Relaxed structures from a DFT study of these cases:
- Sn on Ga's site with added H near the interface of amorphous HfO2 on amorphous InGaZnO4
- Sn on Ga's site near the interface of amorphous HfO2 on amorphous InGaZnO4

They can include metastable forms and reference structures, such as a clean host or a free molecule. Learned potentials proposed many of the starting structures, and made any amorphous part.

A periodic cell (Ga19HHf40In20O160SnZn20, charge +2), relaxed in HSE06:
261
Lattice="11 0 0 0 11 0 0 0 26.3517" pbc="T T T"
O 7.994 1.1 0.055
O 6.097 8.454 0.133
In 1.726 9.334 0.318
O 4.413 5.8 0.435
O 5.212 0.16 0.558
Ga 0.822 4.338 0.74
O 3.472 8.328 0.686
O 10.357 5.607 0.838
In 9.651 2.089 0.974
Zn 5.225 2.105 1.069
O 0.171 7.983 1.155
O 7.714 9.823 1.498
O 7.195 5.432 1.619
Zn 6.951 7.473 1.603
In 9.716 9.529 1.929
In 4.865 9.597 1.859
Zn 7.277 0.63 2.032
In 1.911 1.025 1.984
O 0.734 2.817 2.009
O 1.82 5.377 1.99
O 0.77 10.28 1.96
Ga 8.996 5.513 2.19
In 3.63 6.626 2.188
O 3.633 2.169 2.252
O 8.757 7.453 2.314
O 6.605 2.438 2.443
Ga 0.658 6.793 2.497
O 9.228 3.683 2.641
O 9.262 0.869 2.688
O 5.338 7.756 2.805
Zn 2.921 3.806 2.899
Zn 6.209 4.274 2.874
O 3.256 10.441 2.944
O 2.023 7.839 3.091
O 4.503 4.916 3.448
O 5.895 10.859 3.397
O 10.451 5.949 3.622
Zn 4.319 0.987 3.736
Ga 1.705 9.599 3.669
In 0.078 3.886 3.803
Zn 8.12 2.485 3.881
O 10.217 9.3 4.02
O 1.263 0.56 4.172
O 7.611 5.959 4.504
In 9.021 7.579 4.496
In 10.17 0.419 4.568
O 1.964 3.987 4.596
In 5.699 7.184 4.776
Ga 6.83 10.365 4.869
O 3.591 6.766 5.046
O 7.213 8.619 5.023
O 10.159 2.624 5.147
O 6.768 3.261 5.106
O 8.152 0.641 5.281
O 3.768 1.874 5.361
In 3.69 4.734 5.513
O 1.855 9.175 5.541
Ga 7.237 4.822 5.902
In 2.013 0.904 6.098
Zn 5.428 2.184 6.157
O 5.926 0.075 6.335
O 5.642 5.654 6.327
Ga 2.935 7.902 6.286
O 9.909 7.494 6.423
Zn 0.131 8.997 6.483
O 10.92 10.952 6.479
O 4.688 8.466 6.756
Ga 10.545 2.995 6.906
Ga 7.67 0.923 7.117
O 0.02 4.736 7.203
O 8.284 4.883 7.42
O 3.424 4.285 7.518
Ga 9.73 6.045 7.492
Ga 4.815 10.148 7.478
O 3.084 10.808 7.547
O 1.017 2.067 7.624
Zn 5.604 6.996 7.745
O 9.142 2.148 7.78
O 6.441 2.192 7.785
O 2.115 7.147 7.78
Zn 1.73 5.165 7.919
O 8.377 10.557 8.137
In 10.312 0.368 8.427
O 0.509 9.469 8.585
O 7.131 7.377 8.82
In 7.748 3.4 8.966
Ga 2.233 10.093 9.048
O 5.641 10.424 9.075
Zn 2.041 2.301 9.241
O 10.182 6.514 9.235
Ga 4.243 4.461 9.265
O 4.537 6.374 9.257
In 7.447 9.274 9.457
Zn 5.439 1.334 9.604
Ga 2.833 7.144 9.563
O 3.519 8.928 9.641
O 3.953 2.653 9.682
Ga 10.812 8.196 9.745
O 2.387 5.25 9.889
O 6.117 4.448 10.031
O 2.085 0.489 10.156
O 10.125 0.869 10.362
O 7.12 1.906 10.38
In 6.29 6.56 10.596
O 9.353 8.944 10.555
O 8.942 3.889 10.66
Ga 9.591 5.605 10.745
O 1.354 7.799 10.677
Ga 4.586 9.768 11.002
O 1.44 2.836 11.069
O 6.236 8.864 11.235
In 8.407 0.731 11.432
O 4.851 0.542 11.452
Zn 0.722 0.857 11.502
Ga 1.823 4.629 11.603
O 8.197 6.433 11.575
H 10.772 9.707 11.745
In 3.377 1.935 11.764
Zn 6.771 3.401 11.762
O 10.986 5.138 11.853
O 4.935 6.726 12.142
O 3.514 3.985 12.245
O 0.456 9.959 12.387
In 9.938 3.31 12.524
O 3.43 9.254 12.451
In 8.809 8.262 12.557
Sn 1.656 8.236 12.685
O 7.858 2.114 12.946
O 2.17 6.247 12.932
O 8.474 10.301 12.86
O 10.639 1.478 13.043
Ga 4.387 5.311 13.091
O 10.732 7.534 13.204
Zn 5.693 8.161 13.236
O 6.175 4.457 13.331
O 2.456 1.016 13.395
O 0.904 3.803 13.803
Zn 7.641 5.803 13.807
O 9.296 4.7 13.944
O 7.427 7.673 13.919
Zn 10.046 10.776 13.919
Hf 0.339 5.75 14.077
Zn 3.281 10.277 14.157
Hf 7.071 1.249 14.644
Hf 1.138 1.975 14.578
O 2.044 8.63 14.703
O 5.207 2.202 14.823
O 4.412 5.583 14.94
O 4.822 8.568 14.926
O 0.336 0.1 15.424
O 8.521 0.09 15.377
Hf 5.76 4.08 15.463
O 10.318 2.466 15.627
O 1.75 5.988 15.619
O 7.585 2.816 15.719
Hf 3.405 7.261 15.676
O 10.248 5.973 15.818
O 5.849 10.964 15.758
O 7.273 5.365 15.94
O 2.421 2.42 16.032
Hf 9.268 4.169 16.027
O 3.139 10.765 16.048
Hf 4.38 1.336 16.554
Hf 9.703 0.891 16.71
Hf 5.884 9.133 16.676
Hf 1.347 9.789 16.774
O 4.663 3.553 17.039
O 7.529 8.121 17.07
O 10.744 8.263 17.098
O 0.227 4.193 17.343
Hf 0.622 6.386 17.299
O 4.667 7.605 17.303
O 2.249 7.945 17.273
Hf 2.123 3.43 17.746
O 8.799 4.698 17.884
Hf 7.365 6.068 17.903
O 10.745 10.668 17.896
O 5.857 1.364 18.042
Hf 9.174 8.835 18.215
O 9.452 2.037 18.319
O 3.463 1.995 18.431
O 2.354 10.307 18.418
O 8.241 10.64 18.363
O 2.257 5.332 18.474
O 5.316 9.75 18.573
O 6.091 4.988 18.813
O 1.083 2.35 19.044
Hf 3.516 8.502 18.976
Hf 5.337 3.126 19.087
Hf 10.274 3.763 19.222
O 10.807 6.053 19.25
O 8.424 7.205 19.223
Hf 6.382 0.243 19.748
Hf 9.815 0.489 19.739
O 1.603 7.997 19.765
Hf 2.667 0.775 19.869
O 10.017 9.237 20.008
O 6.953 2.473 20.158
O 3.919 6.933 20.221
Hf 1.656 6.016 20.331
O 8.826 4.665 20.38
O 4.709 1.229 20.483
O 3.292 9.873 20.645
O 0.7 0.219 20.69
O 9.882 2.261 20.783
O 4.404 3.869 20.754
O 0.611 4.243 20.84
O 8.178 0.143 20.891
Hf 9.424 6.502 20.913
Hf 0.761 9.197 21.176
O 2.451 2.046 21.511
O 6.087 9.856 21.462
Hf 7.717 3.563 21.676
O 0.22 7.092 21.748
Hf 4.575 5.697 21.761
Hf 0.556 2.432 21.894
O 8.134 7.771 21.855
O 6.562 5.266 22.043
O 2.509 5.875 22.151
Hf 4.292 2.364 22.371
Hf 4.277 9.384 22.39
Hf 8.005 9.716 22.361
O 2.172 8.74 22.64
O 10.179 9.561 22.613
O 8.948 5.468 22.766
O 4.168 0.307 22.943
O 6.323 2.499 22.903
O 5.072 7.439 22.92
O 8.906 2.829 23.197
O 4.197 4.273 23.259
O 0.655 0.88 23.488
Hf 7.287 6.704 23.464
Hf 1.561 7.017 23.501
O 0.533 3.462 23.605
O 8.571 0.089 23.993
O 7.236 8.758 24.052
Hf 9.74 4.414 24.338
O 3.328 2.146 24.392
Hf 10.477 10.452 24.411
Hf 7.508 1.951 24.502
O 0.11 6.058 24.579
O 4.068 9.338 24.562
O 6.189 0.373 24.655
O 2.996 6.412 24.737
O 5.902 5.93 24.813
O 0.667 8.665 24.941
Hf 4.197 0.316 25.005
Hf 1.254 2.069 25.041
O 8.541 6.393 25.121
Hf 3.953 4.402 25.238
O 8.175 3.675 25.431
Hf 4.627 7.48 25.35
Hf 10.162 7.295 25.845
O 9.327 9.247 25.849
Hf 7.347 10.024 25.773
O 5.477 3.221 25.886
O 10.884 0.765 25.976
O 10.705 3.3 25.95
O 2.231 3.737 26.056
O 2.432 0.379 26.208
Zn 6.793 4.808 26.182

A periodic cell (Ga19HHf40In20O160SnZn20, charge +1, net moment 1 μB), relaxed in HSE06:
261
Lattice="11 0 0 0 11 0 0 0 26.3517" pbc="T T T"
O 7.876 1.033 0.034
O 6.048 8.399 0.076
In 1.703 9.321 0.23
O 4.35 5.721 0.422
O 5.167 0.083 0.467
Ga 0.855 4.335 0.72
O 3.416 8.281 0.656
In 9.512 2.146 0.882
O 10.372 5.602 0.868
Zn 5.21 2.019 1
O 0.184 7.974 1.112
O 7.641 9.767 1.5
Zn 6.967 7.486 1.565
O 7.174 5.413 1.673
In 4.824 9.561 1.803
In 9.689 9.554 1.849
O 0.734 10.294 1.84
In 1.872 1.033 1.917
Zn 7.251 0.578 2.042
O 0.784 2.852 1.999
O 1.829 5.379 1.969
O 3.641 2.137 2.205
Ga 8.987 5.501 2.211
In 3.615 6.605 2.184
O 6.617 2.413 2.338
O 8.773 7.443 2.286
Ga 0.631 6.77 2.453
O 9.246 0.858 2.623
O 9.23 3.656 2.622
O 5.341 7.742 2.747
O 3.194 10.427 2.818
Zn 2.924 3.771 2.878
Zn 6.172 4.203 2.883
O 1.966 7.822 3.113
O 4.485 4.89 3.439
O 5.842 10.837 3.38
O 10.448 5.922 3.618
Ga 1.62 9.609 3.562
Zn 4.219 0.911 3.706
Zn 8.129 2.441 3.812
In 0.094 3.852 3.785
O 10.286 9.29 3.908
O 1.218 0.582 4.085
O 7.656 5.978 4.5
In 9.095 7.598 4.485
In 10.179 0.373 4.558
O 1.985 4.011 4.575
In 5.787 7.169 4.7
Ga 6.826 10.369 4.829
O 3.682 6.847 4.937
O 6.751 3.258 5.006
O 7.264 8.637 4.969
O 8.155 0.671 5.195
O 10.21 2.608 5.163
O 3.725 1.666 5.399
O 2.038 9.409 5.438
In 3.634 4.84 5.51
Ga 7.246 4.798 5.85
In 1.999 0.601 6.081
Zn 5.408 2.157 6.055
Ga 3.001 8.006 6.137
O 5.971 0.082 6.315
O 5.635 5.611 6.263
O 9.914 7.489 6.427
O 10.936 10.752 6.455
O 4.734 8.485 6.733
Zn 0.381 8.791 6.672
Ga 10.631 3.008 6.909
Ga 7.724 0.987 7.042
O 0.082 4.726 7.33
O 8.327 4.855 7.342
O 1.816 7.391 7.382
O 3.321 4.457 7.524
Ga 9.762 6.037 7.495
Ga 4.862 10.16 7.456
O 0.982 1.889 7.615
O 6.461 2.244 7.689
O 9.177 2.16 7.743
Zn 5.58 6.958 7.676
O 3.13 10.735 7.718
Zn 1.75 5.543 8.01
O 8.432 10.587 8.005
In 10.361 0.363 8.398
O 7.201 7.242 8.648
O 0.603 9.538 8.749
In 7.791 3.465 8.901
O 5.737 10.417 9.035
Zn 2.039 2.229 9.155
Ga 4.209 4.518 9.223
O 4.511 6.44 9.184
O 10.235 6.554 9.244
In 7.591 9.156 9.169
Ga 2.361 9.994 9.251
Zn 5.479 1.408 9.432
O 3.928 2.661 9.558
Ga 10.886 8.223 9.831
O 6.099 4.526 9.962
O 2.438 5.306 10.035
O 3.614 8.925 10.064
O 2.096 0.422 10.324
O 9.986 0.916 10.348
O 7.103 2.028 10.296
Ga 3.173 7.081 10.387
O 9.314 8.945 10.436
In 6.346 6.626 10.544
O 8.972 3.962 10.618
Ga 9.64 5.669 10.771
O 1.364 7.761 10.838
O 1.387 2.713 10.96
O 6.539 8.759 10.976
Ga 5.033 9.835 10.951
O 5.012 0.622 11.314
In 8.235 0.73 11.36
Zn 0.53 0.653 11.486
In 3.375 1.818 11.59
Ga 1.749 4.383 11.595
O 8.225 6.468 11.608
Zn 6.806 3.475 11.677
O 4.478 6.781 11.798
O 0.045 5.175 11.869
O 3.527 3.931 12.163
In 9.873 3.283 12.488
In 8.814 8.546 12.451
O 10.874 9.942 12.465
H 4.344 8.404 12.711
Sn 1.278 8.476 12.823
O 7.976 2.239 12.886
Ga 4.433 5.318 12.896
O 4.547 9.351 12.861
O 7.858 10.548 12.96
O 6.196 4.639 13.12
O 10.85 1.608 13.172
O 10.586 7.465 13.314
O 2.717 0.976 13.387
O 2.186 6.694 13.519
O 1.244 3.932 13.594
Zn 7.806 5.935 13.693
O 7.538 7.815 13.836
O 9.463 4.673 13.983
Zn 10.371 10.83 14.028
Hf 0.344 5.731 14.15
Zn 6.148 9.021 14.11
Zn 3.359 10.309 14.246
Hf 1.478 2.147 14.459
Hf 7.444 1.011 14.58
O 4.333 5.545 14.75
O 1.954 8.891 14.878
O 5.689 2.233 15.084
O 9 10.974 15.341
Hf 5.747 4.247 15.354
Hf 3.134 7.168 15.385
O 0.693 0.32 15.535
O 4.809 8.296 15.461
O 6.239 10.591 15.464
O 7.395 5.235 15.612
O 8.469 2.422 15.71
O 2.882 2.708 15.858
O 0.149 2.812 15.923
O 1.721 5.682 15.874
O 10.28 6.04 15.901
O 3.445 10.841 16.109
Hf 9.204 4.333 16.159
Hf 10.001 1.223 16.582
Hf 4.439 1.429 16.563
Hf 1.255 9.719 16.767
O 7.518 7.841 16.948
Hf 5.983 9.125 17.04
O 10.8 8.26 17.148
O 2.407 7.856 17.215
O 5.432 4.266 17.294
Hf 1.734 3.376 17.495
Hf 0.621 6.418 17.463
O 10.862 4.34 17.667
O 10.359 10.602 17.777
O 8.311 4.63 17.936
O 5.829 1.461 18.015
O 5.127 7.472 18.003
Hf 6.767 6.106 18.147
Hf 8.997 8.685 18.142
O 9.277 1.933 18.321
O 3.449 2.334 18.279
O 7.562 10.112 18.293
O 2.175 10.274 18.378
O 0.99 1.949 18.622
O 2.083 5.151 18.583
O 4.953 9.975 18.63
Hf 3.512 8.504 19.057
Hf 5.227 3.247 19.171
Hf 9.789 3.727 19.292
O 10.565 6.171 19.324
O 8.116 7.17 19.265
Hf 6.262 0.248 19.727
Hf 9.799 0.387 19.66
Hf 2.554 0.836 19.708
O 5.811 5.281 19.687
O 1.634 7.775 19.726
O 9.978 9.119 19.91
O 6.821 2.505 20.187
O 4.539 1.281 20.372
Hf 1.341 5.774 20.391
O 8.603 4.723 20.518
O 0.578 0.196 20.645
O 2.958 9.929 20.642
O 8.117 0.056 20.717
O 0.367 4.044 20.714
O 4.233 7.601 20.701
O 9.722 2.151 20.768
O 4.167 3.832 20.799
Hf 9.234 6.601 20.948
Hf 0.788 9.126 21.07
O 2.264 2.039 21.372
O 5.985 9.948 21.468
Hf 4.638 5.721 21.601
Hf 7.487 3.564 21.77
O 0.124 7.037 21.758
Hf 0.382 2.26 21.895
O 7.94 7.817 21.87
O 2.511 5.919 21.994
Hf 4.108 2.337 22.33
O 6.483 5.235 22.276
Hf 4.171 9.228 22.276
Hf 7.901 9.773 22.343
O 10.09 9.582 22.533
O 2.071 8.675 22.616
O 4.009 0.232 22.845
O 8.91 5.588 22.849
O 6.138 2.427 22.888
O 5.082 7.396 23.11
O 4.13 4.289 23.211
O 8.683 2.897 23.258
O 0.6 0.829 23.454
O 0.382 3.406 23.54
Hf 1.51 6.956 23.463
Hf 7.223 6.736 23.569
O 8.497 0.123 23.952
O 7.262 8.777 24.077
O 3.243 2.121 24.3
Hf 9.667 4.412 24.364
Hf 10.376 10.426 24.36
O 3.949 9.271 24.503
O 6.102 0.307 24.572
Hf 7.295 1.981 24.577
O 0.063 6.022 24.587
O 2.933 6.334 24.696
Hf 4.106 0.242 24.873
O 5.875 5.838 24.886
O 0.595 8.63 24.883
Hf 1.185 2.057 25.015
Hf 3.974 4.351 25.176
O 8.478 6.346 25.239
Hf 4.557 7.415 25.317
O 8.218 3.587 25.614
O 5.538 3.072 25.739
Hf 7.259 10.011 25.765
O 10.77 0.796 25.906
O 10.719 3.325 25.942
Hf 10.136 7.279 25.857
O 9.286 9.251 25.866
O 2.233 3.691 26.003
O 2.358 0.384 26.114
Zn 6.818 4.798 26.236

A periodic cell (Ga19HHf40In20O160SnZn20), relaxed in HSE06:
261
Lattice="11 0 0 0 11 0 0 0 26.3517" pbc="T T T"
O 7.939 1.049 0.057
O 6.079 8.405 0.072
In 1.744 9.317 0.216
O 4.368 5.731 0.425
O 5.234 0.071 0.471
Ga 0.853 4.326 0.71
O 3.45 8.28 0.661
O 10.377 5.579 0.832
In 9.603 2.088 0.926
Zn 5.265 2.003 1.011
O 0.223 7.947 1.106
Zn 7.016 7.481 1.54
O 7.675 9.742 1.499
O 7.209 5.398 1.66
In 4.867 9.543 1.796
O 0.771 10.261 1.835
In 1.905 1.005 1.906
O 1.849 5.362 1.949
In 9.723 9.524 1.855
O 0.785 2.815 1.976
Zn 7.307 0.553 2.055
O 3.669 2.106 2.183
Ga 9.018 5.467 2.194
In 3.646 6.595 2.195
O 8.809 7.411 2.287
O 6.65 2.362 2.393
Ga 0.664 6.751 2.45
O 9.309 0.773 2.619
O 9.25 3.617 2.619
O 5.393 7.714 2.723
Zn 2.941 3.752 2.797
O 3.231 10.406 2.807
Zn 6.239 4.168 2.855
O 2 7.796 3.11
O 4.536 4.821 3.375
O 5.872 10.79 3.364
Ga 1.655 9.586 3.543
O 10.485 5.882 3.597
Zn 4.27 0.895 3.691
In 0.117 3.809 3.785
Zn 8.172 2.406 3.874
O 10.34 9.219 3.907
O 1.242 0.548 4.07
O 2.021 3.972 4.506
O 7.723 5.891 4.506
In 9.146 7.532 4.496
In 10.207 0.299 4.562
In 5.86 7.101 4.651
O 3.746 6.775 4.833
Ga 6.849 10.305 4.81
O 7.315 8.578 4.941
O 10.18 2.536 5.109
O 6.776 3.188 5.068
O 8.174 0.611 5.165
O 3.76 1.644 5.376
In 3.717 4.754 5.406
O 2.084 9.366 5.407
Ga 7.289 4.734 5.885
Ga 3.039 7.928 6.029
In 2.045 0.549 6.05
Zn 5.431 2.093 6.1
O 5.676 5.575 6.212
O 5.981 0.026 6.281
O 9.937 7.388 6.45
O 10.979 10.669 6.435
O 4.748 8.45 6.641
Zn 0.423 8.698 6.639
Ga 10.62 2.892 6.865
Ga 7.738 0.884 7.025
O 0.113 4.621 7.158
O 1.859 7.245 7.237
O 3.404 4.296 7.387
O 8.354 4.724 7.382
Ga 4.885 10.094 7.439
O 1.014 1.825 7.521
Ga 9.788 5.899 7.483
Zn 5.618 6.96 7.585
O 9.194 2.048 7.724
O 3.172 10.729 7.705
O 6.488 2.113 7.753
Zn 1.799 5.389 7.813
O 8.476 10.425 7.846
In 10.363 0.202 8.385
O 7.212 7.187 8.583
O 0.65 9.364 8.663
Zn 2.125 2.143 9.01
In 7.855 3.283 8.989
O 4.533 6.357 9.041
O 5.824 10.298 8.98
Ga 4.307 4.435 9.059
In 7.669 9.084 9.131
O 10.328 6.254 9.244
Ga 2.352 9.954 9.21
Zn 5.506 1.331 9.448
O 3.939 2.643 9.55
Ga 10.971 7.976 9.711
O 6.134 4.432 9.835
O 2.455 5.224 9.791
O 3.636 8.844 9.891
O 1.966 0.389 10.226
Ga 3.176 7.011 10.21
O 9.835 0.743 10.269
O 9.392 8.639 10.27
In 6.334 6.521 10.423
O 7.087 1.896 10.451
O 8.976 3.78 10.745
O 1.431 7.579 10.743
O 1.356 2.702 10.781
Ga 9.647 5.47 10.81
Ga 5.02 9.73 10.864
O 6.593 8.713 10.961
O 4.778 0.503 11.087
Zn 0.405 0.909 11.31
Ga 1.698 4.41 11.27
In 3.287 1.806 11.54
O 8.159 6.288 11.505
In 8.147 0.565 11.617
O 4.447 6.681 11.624
Zn 6.951 3.405 11.751
O 0.109 5.074 11.932
O 3.215 3.966 12.267
In 8.702 8.238 12.295
O 9.346 10.161 12.502
H 4.19 8.269 12.567
Sn 1.177 8.614 12.68
O 4.337 9.228 12.684
Ga 4.347 5.291 12.804
In 9.955 3.232 12.889
O 8.104 2.19 13.02
O 6.051 4.541 13.043
O 0.063 1.485 13.145
O 10.521 7.488 13.16
O 6.737 10.911 13.235
O 2.921 1.057 13.414
O 2.103 6.888 13.477
Zn 7.512 5.869 13.665
O 7.315 7.753 13.703
Zn 6.068 9.145 13.84
O 9.283 4.898 13.934
Zn 10.193 10.758 13.998
O 0.801 3.79 14.126
Hf 0.356 5.817 14.133
Zn 3.393 10.327 14.245
O 4.285 5.791 14.607
Hf 7.243 1.127 14.702
Hf 1.633 1.978 14.664
O 1.994 9.015 14.905
O 5.702 2.428 15.219
Hf 3.111 7.379 15.328
O 8.753 0.048 15.423
O 0.431 0.129 15.368
O 4.803 8.631 15.393
Hf 5.357 4.355 15.511
O 8.761 2.641 15.65
O 7.106 5.266 15.625
O 1.735 5.903 15.809
O 10.256 6.186 15.846
O 5.923 0.003 15.927
O 3.177 3.023 15.863
O 3 0.255 15.994
Hf 9 4.596 16.093
O 0.693 2.245 16.433
Hf 9.94 1.238 16.581
Hf 4.51 1.407 16.626
Hf 1.271 9.819 16.754
O 7.547 7.931 16.964
Hf 6.007 9.231 17.054
O 2.446 8.002 17.227
O 10.812 8.336 17.184
Hf 0.606 6.471 17.404
O 10.863 4.356 17.451
O 5.298 4.466 17.452
Hf 1.848 3.413 17.603
O 10.329 10.68 17.836
O 8.268 4.783 17.928
O 5.122 7.608 17.995
O 5.894 1.641 18.127
Hf 6.739 6.219 18.201
Hf 9.019 8.78 18.171
O 9.325 2.009 18.347
O 3.461 2.287 18.325
O 7.55 10.188 18.362
O 2.148 10.43 18.401
O 2.06 5.261 18.561
O 4.905 10.148 18.572
O 1.047 2.332 19.086
Hf 3.491 8.636 19.061
Hf 5.252 3.333 19.249
Hf 9.923 3.816 19.235
O 10.575 6.16 19.273
O 8.133 7.261 19.297
Hf 9.794 0.492 19.714
O 1.626 7.881 19.738
Hf 6.284 0.354 19.758
Hf 2.564 0.944 19.794
O 5.812 5.409 19.767
O 9.975 9.194 19.951
O 6.832 2.599 20.276
O 4.567 1.358 20.446
O 8.629 4.757 20.435
Hf 1.372 5.886 20.387
O 0.567 0.275 20.693
O 4.233 7.686 20.688
O 2.972 10.011 20.669
O 8.126 0.151 20.781
O 9.718 2.28 20.782
O 4.136 3.9 20.824
O 0.342 4.224 20.837
Hf 9.261 6.602 20.925
Hf 0.777 9.206 21.097
O 2.319 2.066 21.53
O 6.016 9.966 21.462
Hf 4.674 5.79 21.608
O 0.132 7.093 21.744
Hf 7.636 3.625 21.806
Hf 0.413 2.376 21.884
O 8.002 7.819 21.902
O 2.546 5.988 21.991
O 6.514 5.254 22.285
Hf 4.192 9.27 22.276
Hf 7.925 9.782 22.347
Hf 4.178 2.398 22.374
O 2.085 8.728 22.627
O 10.117 9.604 22.554
O 8.916 5.507 22.813
O 4.072 0.267 22.872
O 6.232 2.502 22.938
O 5.106 7.418 23.098
O 4.166 4.335 23.236
O 8.819 2.855 23.278
O 0.586 0.88 23.457
Hf 1.537 6.996 23.457
O 0.468 3.457 23.573
Hf 7.247 6.739 23.566
O 8.528 0.127 23.973
O 7.268 8.802 24.073
O 3.31 2.153 24.35
Hf 9.713 4.42 24.377
Hf 10.412 10.451 24.369
O 3.985 9.289 24.509
O 6.15 0.343 24.587
Hf 7.388 1.986 24.568
O 0.086 6.051 24.564
O 2.944 6.372 24.705
Hf 4.159 0.26 24.887
O 5.9 5.872 24.894
O 0.624 8.648 24.884
Hf 1.226 2.064 25.006
Hf 3.988 4.358 25.196
O 8.518 6.381 25.2
Hf 4.581 7.43 25.315
O 8.216 3.638 25.563
O 5.549 3.113 25.8
Hf 10.166 7.295 25.844
Hf 7.288 10.025 25.767
O 10.844 0.776 25.935
O 10.724 3.293 25.939
O 9.317 9.257 25.869
O 2.241 3.708 26.01
O 2.409 0.374 26.117
Zn 6.802 4.784 26.233
